DFT results

Crystal	Symmetry	Case	Method	Remark	Result
amorphous oxide with a metal composition of In:Ga:Zn = 1:3:6	-	interstitial H (charge 0; as H on metal; nearest metals Zn at 1.7 Å, In at 2.3 Å, Zn at 2.5 Å, Ga at 2.6 Å and Ga at 3.2 Å)	HSE06 on r2SCAN geometries	not checked against measurements; a learned potential made the glass; the structure isn't a minimum in HSE06; this form is never the stable one in HSE06	root-mean-square width of the entire electron spin resonance spectrum arising from indium, gallium and hydrogen hyperfine interactions 26.4 mT; standard deviation σ of the entire In, Ga and H hyperfine pattern in ESR after removing the nucleus with the largest contribution 16.1 mT; spin participation number divided by the number of atoms in the cell (N ≈ 150) 0.032
dissociation of adsorbed CH3C(CH)CH2 into adsorbed CH3C(CH)CH and H on W(110)	-	-	rev-vdW-DF2	-	breaking C-H bond distance at the TS 1.63 Å; rigid-slab imaginary frequency at the first-order saddle point, given as a positive number 893 1/cm; net Bader charge of the adsorbate at the transition state -1.38 e; zero-point energy correction to the forward activation energy -0.15 eV
OH/H-terminated Si(100)-(2×1) (one of each per dimer, all OH on the same side of the dimer row)	-	band of the bend of OH bonded to Si (mixed with the motion of the slab's own bonds; 2 modes per cell) at the reacting site before the step O-H* + Hf(NEtMe)4 → O-Hf(NEtMe)3* + HNEtMe, slab model with a cell area of 1.2 nm²	r2SCAN+rVV10	-	relative contribution of the named vibration to the band 74 %
Pbcn ZrO2 (100) slab in vacuum (6 cation layers)	-	indexed with a = 5.0 Å, b = 5.6 Å, c = 5.2 Å, clean slab biaxially strained by -1.5%	PBEsol on r2SCAN+rVV10 geometries	not checked against measurements	parent-crystal energy at the film's strain, referenced to the bulk monoclinic P21/c phase at zero strain 161.3 meV per cation
Rh	Fm-3m, No. 225	vacancy-assisted Ti migration, on the Rh sublattice, in a pair with one Rh vacancy	RPBE on r2SCAN geometries	not checked against measurements	activation energy for migration in three dimensions 1.69 eV; E_saddle,max (solute hops) − E_min (solute–vacancy pair) 1.00 eV; solute–vacancy binding enthalpy at 0 K (positive when the pair is bound) -0.01 eV
gaseous TaCl4(NSi2H6)	-	name: tetrachloro(disilylamido)tantalum	ωB97M-V//ωB97X-D3(BJ)	-	energy of the optimised cation relative to the vertically ionised molecule -1.13 eV; energy of the relaxed anion relative to the anion at the neutral geometry -0.31 eV
SrPd2P2	I4/mmm, No. 139	after r2SCAN structural relaxation	HSE06	-	⟨v_F⟩ 8.03 ×10⁵ m/s
aqueous Sc-N scission with HCl as the etching species (Sc(OH)2(H2O)-NHSc(OH)2(H2O) cluster for ScN)	-	pathway with the new ligand coordinating to the metal first, 3 additional explicit waters, preformed etchant complex at 1 mol/L	PBE0-D3(BJ)/SMD//B3LYP-D4	this method missed its lab check; includes the metal's uptake of water; the metal may hold too few waters; forms with a further bridge, which can be much lower, were left out	Gibbs free energy of association of the separated reactants into the reactant complex at 25 °C -105.4 kJ/mol; relative Gibbs energy of TS1 (Sc-Cl formation, 25 °C, separated reactants taken as zero) -64.7 kJ/mol; ΔG(separated reactants → intermediate) at 25 °C, with the bond still intact and a new ligand other than water on the metal -104.2 kJ/mol; Gibbs energy of the Sc–N cleavage/H-transfer transition state TS2 at 25 °C relative to the reactants at infinite separation -51.1 kJ/mol; relative free energy of the product complex (PC) at 25 °C, with the sum of the isolated reactants set to zero -140.6 kJ/mol